Calculated properties

Compound & Space group & System & Functional & Remark & Result \\
\hline
hydroxylated monoclinic ZrO2(-111), with 4.5 bridging OH per nm² & - & C atom (bonded to 3 H and Al; C-Al 1.97 Å) of intact adsorbed AlMe2Cl, coverage 0.75 per nm² & r²SCAN ΔSCF on r²SCAN+rVV10 geometries & not checked against measurements; partly dissociated, with a bond stretched by over 18%; a bond of the surface opens & core-level C 1s binding-energy shift (relative to C bonded to 3 H and Al in gaseous AlMe2Cl) -2.11 eV; initial-state part of the C 1s shift (relative to C bonded to 3 H and Al in gaseous AlMe2Cl) -0.91 eV; final-state (screening) part of the C 1s shift (relative to C bonded to 3 H and Al in gaseous AlMe2Cl) -1.20 eV \\
elementary step MoOCl* → MoO* + Cl* on the Si-terminated (110) surface of Mo$_{3}$Si at a preadsorbed Si coverage of 14.8 nm⁻² & - & 1.35 nm² of surface per periodic cell & harmonic transition-state theory on RPBE//rev-vdW-DF2 & the surface itself rearranges; an adsorbed state may be short-lived; the layer rearranges into a higher form than its reference, and a lower one may exist; the layer has a lower arrangement that the search missed & log10 of the backward rate constant in s⁻¹ (300 °C, per site at unit coverages) 9.6 \\
SiMe3(NMe2) adsorbed on bare Re(0001) & - & coverage 0.95 per nm², intact & r²SCAN+rVV10 & - & shortest bond from adsorbate N to surface Re 2.42 Å; largest change in Si-N bond length on adsorption 0.084 Å; largest change in C-N bond length on adsorption 0.031 Å; largest change in Si-C bond length on adsorption -0.018 Å \\
sapphire (Al$_{2}$O$_{3}$) & - & La–C defect pair ($\mathrm{La_{Al}}$–$\mathrm{C_{Al}}$), charge +2, spin 1/2, about C1 symmetry, nucleus: Al with 5 O at 1.79 to 1.97 Å, 2.69 Å from the atom with the most spin & DD-PBE0 on HSE06 geometries & the isotropic part lacks core polarization & isotropic ²⁷Al hyperfine coupling a -12.0 MHz; axial ²⁷Al hyperfine coupling b (A∥ = a + 2b) 0.70 MHz \\
an O vacancy with added H and F near the interface of SiO2 on Si(001) (model 2) & - & 0.8 Å into the Si from interface 1 & HSE & one site in one model & net spin moment (charge state 0) 0.00 μB \\
wurtzite AlN & P6$_{3}$mc & Re incorporated on the Al sublattice ($\mathrm{Re_{Al}}$), spin state with total moment 5 μB for defect charge -1 and 4 μB for defect charge -2, metastable form of the defect at charge -2 & DD-r²SCAN & such values missed their lab check & vertical emission energy if radiative (electron capture at charge -1) 0.10 eV; vertical photoionization energy (electron release from charge -2) 1.77 eV; vertical emission energy if radiative (hole capture at charge -2) 4.88 eV; vertical photoionization energy (hole release from charge -1) 6.55 eV \\
amorphous Ga-Zn oxide (Ga:Zn = 2:1) & - & O atom (bonded to 3 Ga; 3.05 Å from the defect) at interstitial H (charge -1; as a hydroxyl; nearest metals Ga at 2.4 Å, Zn at 2.4 Å, Zn at 2.5 Å, Ga at 3.0 Å and Ga at 3.4 Å) & LAK on r²SCAN geometries & such values missed their lab check; a learned potential made the glass; metals trap two of the electrons; includes a lasting rearrangement of the glass & quadrupole coupling C_Q of ¹⁷O 5.49 MHz \\
In$_{2}$O$_{3}$ glass & - & reaction In-O + H2 → In-H + H-O of one molecule with one In-O bond, one typical site with d(In–O) = 2.23 Å, CN(attacked In) = 6 O, CN(leaving O) = 4 In, ∠In–O–In = 101°, 103° and 114° to this bond & transition-state theory on r²SCAN+rVV10 & not checked against measurements; a learned potential made the glass; other bonds change too; reducing the cations instead may be far more favourable; rough, as the saddle's unstable mode wasn't resolved; no tunnelling or back reaction & log10 of the prefactor in s⁻¹ (including the zero-point term, 25 °C) 12.4; log10 of the prefactor in s⁻¹ (including the zero-point term, 400 °C) 12.4; log10 of the prefactor in s⁻¹ (including the zero-point term, 900 °C) 12.4 \\
zinc-blende ZnS & F-43m & Co migration by the interstitial mechanism, path: the lowest for long-range travel, charge +1 & HSE & not checked against measurements & lowest principal value of the saddle's elastic dipole less the ground state's orientation average (positive if it expands the crystal) 1.7 eV; middle principal value of the saddle's elastic dipole less the ground state's orientation average (positive if it expands the crystal) 3.2 eV; highest principal value of the saddle's elastic dipole less the ground state's orientation average (positive if it expands the crystal) 4.3 eV \\
(101)-oriented α-cristobalite SiO$_{2}$ with a single-silanol surface concentration of 4.9 × 10¹⁴ cm⁻² & - & C atom (in a molecule with no bond to the surface; bonded to 3 H and C; one of 2 alike) of intact adsorbed HNEt2, surface coverage 0.61 nm⁻² & r²SCAN+rVV10 & at best metastable, as a reacted form is lower & bond length C-H 1.09 Å; bond length C-C 1.51 Å; height above the adsorbate-free surface's top heavy atom 2.0 Å \\
Ti diffusion along the Σ5 (001) twist grain boundary in fcc Rh & - & - & RPBE & the same calculation in r2SCAN missed its lab check; may depend on the cell's width & energy of the Ti interstitial or interstitialcy above the most stable state of Ti there 1.53 eV \\
Ti on W's site in free-standing monolayer WS2 (2H) under 2% biaxial compression & - & - & HSE & the spin is unsure; such sites, shapes and spins missed their lab check & net spin moment (charge +1) 3 μB; net spin moment (charge 0) 2 μB \\
near-interface trivalent silicon (two N back bonds, one O back bond), Si$_{4}$O$_{5}$N$_{2}$ on Si(001) & - & 4.1 Å into the amorphous Si4O5N2 from interface 1, total charge 0, reaction: Si-H + HCl → Si-Cl + H2 & HISS + transition-state theory with a kT/h prefactor & one path at one site in one model; not checked against measurements & log10 of the zero-point-corrected forward rate per second (at 125 °C) 3.6; log10 of the zero-point-corrected forward rate per second (at 400 °C) 7.6; log10 of the zero-point-corrected reverse rate per second (at 125 °C) 3.7; log10 of the zero-point-corrected reverse rate per second (at 400 °C) 7.7 \\
IrAl & Pm$\bar{3}$m & vacancy-mediated vanadium diffusion, substitutional on the Ir site, paired with V_Ir & r²SCAN & - & Bader charge of V (at the transition state) 0.52 e; magnetic moment of V (at the transition state) 2.22 μB; relaxation volume (at the transition state) 4.2 Å³; shortest V-Al distance (at the transition state) 2.61 Å; shortest V-Ir distance (at the transition state) 2.94 Å \\
Si-I & - & Ir on a lattice site ($\mathrm{Ir_{Si}}$), total spin moment of 1 μB in the 0 charge state and 0 μB in the -1 charge state & DD-r²SCAN & from an extrapolated curve; such barriers missed their lab check, and real ones can be far lower & classical capture barrier from the configuration-coordinate curves (electron capture at charge 0) 0.00 eV \\
N_O near the a-HfO$_{2}$/a-In$_{3}$GaZn$_{2}$O$_{8}$ interface & - & 0.5 Å from interface 1 in a-In$_{3}$GaZn$_{2}$O$_{8}$, coordinated by 1 Ga, 1 Hf and 1 Zn & HSE & one site in one model; a metastable level; the glass itself may hold the carrier; includes a wider rearrangement of the stack; not converged with the cell's size; this method missed its lab check; includes rebonding & vertical level above valence band of amorphous In3GaZn2O8 (charge +2 to +1) 2.87 eV; relaxation energy after the vertical transition (charge +2 to +1) 1.33 eV; vertical level above valence band of amorphous In3GaZn2O8 (charge +1 to +2) -0.24 eV; relaxation energy after the vertical transition (charge +1 to +2) 1.78 eV; mass-weighted displacement ΔQ between the charge states (+2/+1) 16.9 amu^½ Å \\